When a sheet of Hf2Sn2Se3S5 [Cm] (1 layer) is calculated with HSE03, the theoretical minimum direct energy gap is 0.650 eV.
When a neutral H interstitial in zinc-blende GaN [F-43m] (32-atom cell, N-rich) is calculated with r2SCAN meta-GGA (remark: doubtful), the E_f is 3.2 eV.